P42/nmc tetragonal ZrO2:(Y,H), Y on 3.12% of cation sites, H on 1.56% of anion sites, relaxed lattice parameters and positions (zero stress), one Zr31YO63H SQS, no configurational averaging / r2SCAN+rVV10 / effective coordination number of H 2.9 / mean bond length of H 2.182 Å